Computed values

Crystal, Space group, Case, Method, Remark, Ionization energy [eV]
(100) triclinic C11H10Cl2CuIN2S2 surface, P-1, "outermost layer H (out of CH), subsurface S (out of CS), C (out of CH), H (out of CH), H, C, S, C (out of CS), C, C (out of CH) and H, from the bulk band edges", HSE, -, 4.7
HgCdS2, Pna21, "(110) surface, ending in HgS over CdS, from the bulk band edges", r2SCAN+rVV10, -, 5.9
tetragonal AgCu2TaS4 (silver copper tantalum sulfide), P-42m, "(001) facet, outermost layer half a plane of Ag, subsurface 2 S, from the bulk band edges", HSE, -, 4.8
(101) triclinic C24H18CuN2O8 surface, P-1, "outermost layer NH (out of C5O2NH4), subsurface C (out of C3OH), H (out of OH2) and C, from the bulk band edges", HSE, -, 5.7
tetragonal Ti3Pt4Bi2Sb2 (titanium platinum bismuth antimonide), I-42m, "(001) facet, outermost layer half a plane of Pt, subsurface TiBi2, from the bulk band edges", HSE, -, 4.8
(100) spinel zinc aluminum sulfide surface, -, "outermost layer half a plane of Zn, subsurface 2 S, from the bulk band edges", HSE, -, 7.0
(010) orthorhombic SnB4S7 surface, Pmn2_1, "outermost layer Sn, subsurface B2S2, from the bulk band edges", r²SCAN, -, 4.9
(100) monoclinic BaSn(PO4)2 surface, C2/m, "outermost layer O, subsurface O, from the bulk band edges", r²SCAN, -, 9.1
monoclinic Mg2MnTe3 (magnesium manganese telluride), Cc, "(010) facet, outermost layer MgMnTe2, subsurface MgMnTe2, from the bulk band edges", HSE, -, 6.3
Ag2GeO3, P212121, "(010) surface, ending in O over O and AgGe, from the bulk band edges", r²SCAN, -, 5.7
(102) tetragonal Al4CON2 surface, I-42m, "outermost layer Al4CON2, subsurface Al4CON2, from the bulk band edges", HSE, -, 6.0
Sr2NiTeO6, Fm-3m, "(110) surface, ending in 2 O over Sr2NiTeO2, from the bulk band edges", r2SCAN+U, -, 6.8
orthorhombic Ba3Al2As4 (barium aluminum arsenide), Pnma, "(001) facet, outermost layer Ba, subsurface As, from the bulk band edges", r2SCAN+rVV10, -, 3.0
(110) thortveitite-type manganese(II) pyroarsenate surface, -, "outermost layer 2 O, subsurface Mn, from the bulk band edges", r2SCAN+U, -, 6.3
(11-20) rhombohedral HgGa4P4Se surface, R3m, "outermost layer HgGa4P4Se, subsurface HgGa4P4Se, from the bulk band edges", HSE, -, 5.4
(110) half-Heusler ScPdSb surface, -, "outermost layer ScPdSb, subsurface ScPdSb, from the bulk band edges", r²SCAN, -, 4.0
(311) orthorhombic gadolinium copper oxide surface, Cmce, "outermost layer half a plane of O, subsurface 2 O and Gd2O, from the bulk band edges", HSE, -, 6.3
monoclinic Sr3Al2As4 (strontium aluminum arsenide), C2/c, "(110) facet, outermost layer Sr, subsurface As, from the bulk band edges", r2SCAN+rVV10, -, 3.3
(001) tetragonal CuAl3As2Se2 surface, P-4m2, "outermost layer half a plane of Cu, subsurface Se, from the bulk band edges", HSE, -, 5.5
(100) cubic calcium nitride fluoride surface, Fd-3m, "outermost layer Ca, subsurface NF, from the bulk band edges", HSE, -, 3.4
(20-1) B-type dysprosium(III) oxide surface, -, "outermost layer O, subsurface O and 2 Dy, from the bulk band edges", r²SCAN, 4f levels left out, 6.5
orthorhombic CdSb2 (cadmium antimonide), Pna2_1, "(010) facet, outermost layer Sb, subsurface Cd, from the bulk band edges", HSE, -, 5.4
montroydite (HgO), Pnma, "(010) surface, ending in HgO over HgO, from the bulk band edges", HSE, -, 6.3
hexagonal AlRhO3 (aluminum rhodium oxide), P6_3/mmc, "(0001) facet, outermost layer half a plane of AlO, subsurface O, from the bulk band edges", HSE, -, 7.2